First-principles data

compound  symmetry  case  method  result
YAuTe2  Cm  H(i)  r2SCAN+rVV10, against HSE06's band edges  trap depth of the deepest defect level, relative to the nearest band edge 0.07 eV; donor ionization energy 0.53 eV; acceptor transition level relative to the valence band maximum 0.07 eV; E_f(H_i⁺, E_F = E_VBM) 1.40 eV
Os2B3  P-6m2  -  r²SCAN  G-modulus 221 GPa; Young's modulus of elasticity 550 GPa
Ag15BiAl16Te8S24  P1  -  r2SCANh  computed band-gap energy (incl. SOC) 1.82 eV; ρ 4.46 g/cc; E_compound − E_competing phases 66 meV atom⁻¹
pyrite-type CoPS  -  -  r2SCAN+rVV10  magnetization M 0.00 μB/atom